zinc blende ZnO co-doped with 4.17% Li and 4.17% Al on the cation sites, no applied stress, one SQS realization with cell contents Zn44Li2Al2O48 | r²SCAN+rVV10 | cell volume normalised by the number of cation sites: 23.12 Å3